With diffusion Monte Carlo on cohesion (with LDA's fixed nodes), we obtain for CaSiTeO6 (space group P312) a DMC atomization energy per atom of 5.02 eV atom⁻¹. Calculations on AlI$_3$ (space group C2/m) with diffusion Monte Carlo on cohesion (with LDA's fixed nodes) yield a DMC atomization energy per atom of 2.69 eV atom⁻¹. As measured, AlI3 (P21/c) has a cohesive energy of 2.46 eV per atom (heats of formation). Calculations on Ca$_2$Si$_5$N$_8$ (space group Cc) with diffusion Monte Carlo on cohesion (with LDA's fixed nodes) yield a DMC atomization energy per atom of 5.807 eV atom⁻¹. Calculations on rock-salt ZnO (space group Fm-3m) with diffusion Monte Carlo on cohesion (with LDA's fixed nodes) yield a DMC atomization energy per atom of 3.69 eV atom⁻¹. Experiment gives ZnO (P63mc) a cohesive energy of 728.18 kJ/mol (enthalpy of atomisation at 298.15 K). With diffusion Monte Carlo on cohesion (with LDA's fixed nodes), we obtain for Be2TeSe (space group P-4m2) a DMC atomization energy per atom of 3.64 eV atom⁻¹. With diffusion Monte Carlo on cohesion (with LDA's fixed nodes), we obtain for BaSr$_2$MgSi$_2$O$_8$ (space group P-3m1) a DMC atomization energy per atom of 6.03 eV atom⁻¹. With diffusion Monte Carlo on cohesion (with LDA's fixed nodes), we obtain for Sr$_5$(BO$_3$)$_3$Br (space group C222$_1$) a DMC atomization energy per atom of 5.97 eV atom⁻¹. With diffusion Monte Carlo on cohesion (with LDA's fixed nodes), we obtain for CaH$_4$P$_2$O$_8$ (space group P-1) a DMC atomization energy per atom of 4.76 eV atom⁻¹. Calculations on BaSr$_2$MgO$_4$ (space group Cmmm) with diffusion Monte Carlo on cohesion (with LDA's fixed nodes) yield a DMC atomization energy per atom of 4.92 eV atom⁻¹. With diffusion Monte Carlo on cohesion (with LDA's fixed nodes), we obtain for Sr2(CN2)Cl2 (space group C2/m) a DMC atomization energy per atom of 5.17 eV atom⁻¹. With diffusion Monte Carlo on cohesion (with LDA's fixed nodes), we obtain for BaAlSi$_5$O$_2$N$_7$ (space group P1) a DMC atomization energy per atom of 6.10 eV atom⁻¹. With diffusion Monte Carlo on cohesion (with LDA's fixed nodes), we obtain for Ca$_3$Al$_2$P$_4$ (space group C2/c) a DMC atomization energy per atom of 4.03 eV atom⁻¹. With diffusion Monte Carlo on cohesion (with LDA's fixed nodes), we obtain for B1 CaO a DMC atomization energy per atom of 5.51 eV atom⁻¹. Experimentally, CaO (Fm-3m) has a cohesive energy of 254.7 kcal/mol (experimental atomization energy per formula unit). Calculations on rock-salt NaCl with diffusion Monte Carlo on cohesion (with LDA's fixed nodes) yield a DMC atomization energy per atom of 3.33 eV atom⁻¹. When it is measured, the cohesive energy is 3.2 eV per atom. Calculations on GeS$_2$-II with diffusion Monte Carlo on cohesion (with LDA's fixed nodes) yield a DMC atomization energy per atom of 3.70 eV atom⁻¹. As measured, GeS2 (phase not stated) has a cohesive energy of 3.63 eV per atom (heats of formation). With diffusion Monte Carlo on cohesion (with LDA's fixed nodes), we obtain for Y$_2$O$_2$(O$_2$) (space group C2/m) a DMC atomization energy per atom of 6.47 eV atom⁻¹. With diffusion Monte Carlo on cohesion (with LDA's fixed nodes), we obtain for Ca$_3$BN$_3$ (space group P4/mmm) a DMC atomization energy per atom of 4.93 eV atom⁻¹. With diffusion Monte Carlo on cohesion (with LDA's fixed nodes), we obtain for Li2Si2O5 (space group Ccc2) a DMC atomization energy per atom of 5.83 eV atom⁻¹. With diffusion Monte Carlo on cohesion (with LDA's fixed nodes), we obtain for SrBe$_2$N$_2$ (space group I4/mcm) a DMC atomization energy per atom of 4.85 eV atom⁻¹. Calculations on Ca$_3$C$_3$Br$_2$ (space group Cmcm) with diffusion Monte Carlo on cohesion (with LDA's fixed nodes) yield a DMC atomization energy per atom of 4.96 eV atom⁻¹. With diffusion Monte Carlo on cohesion (with LDA's fixed nodes), we obtain for Ba$_3$Sc$_2$S$_6$ (space group I4/mmm) a DMC atomization energy per atom of 5.15 eV atom⁻¹. Calculations on Sr$_2$NCl (space group R-3m) with diffusion Monte Carlo on cohesion (with LDA's fixed nodes) yield a DMC atomization energy per atom of 4.06 eV atom⁻¹. With diffusion Monte Carlo on cohesion (with LDA's fixed nodes), we obtain for Al3O3N (space group R-3m) a DMC atomization energy per atom of 6.20 eV atom⁻¹. With diffusion Monte Carlo on cohesion (with LDA's fixed nodes), we obtain for cristobalite SiO$_2$ (space group P4$_1$2$_1$2) a DMC atomization energy per atom of 6.50 eV atom⁻¹. In the lab, it shows a cohesive energy of 1855.3 kJ/mol (α-cristobalite, 298 K, enthalpy of atomisation from thermochemical data). With diffusion Monte Carlo on cohesion (with LDA's fixed nodes), we obtain for tetragonal SrC$_2$ (space group I4/mmm) a DMC atomization energy per atom of 5.79 eV atom⁻¹. Calculations on cubic K$_2$SiF$_6$ with diffusion Monte Carlo on cohesion (with LDA's fixed nodes) yield a DMC atomization energy per atom of 4.73 eV atom⁻¹. Calculations on As$_2$TeSe$_2$ (space group C2/m) with diffusion Monte Carlo on cohesion (with LDA's fixed nodes) yield a DMC atomization energy per atom of 2.64 eV atom⁻¹. With diffusion Monte Carlo on cohesion (with LDA's fixed nodes), we obtain for AlSb (space group F-43m) a DMC atomization energy per atom of 3.35 eV atom⁻¹. In the lab, it shows a cohesive energy of 3.6 eV per atom (enthalpy of atomisation). With diffusion Monte Carlo on cohesion (with LDA's fixed nodes), we obtain for RbBS$_2$ (space group R-3c) a DMC atomization energy per atom of 4.21 eV atom⁻¹. With diffusion Monte Carlo on cohesion (with LDA's fixed nodes), we obtain for CaMg$_7$Si$_8$O$_{24}$ (space group P1) a DMC atomization energy per atom of 6.05 eV atom⁻¹. With diffusion Monte Carlo on cohesion (with LDA's fixed nodes), we obtain for Mg$_3$Te$_2$Se (space group Cc) a DMC atomization energy per atom of 3.25 eV atom⁻¹. With diffusion Monte Carlo on cohesion (with LDA's fixed nodes), we obtain for Ca$_4$NH$_5$ (space group R-3m) a DMC atomization energy per atom of 3.10 eV atom⁻¹.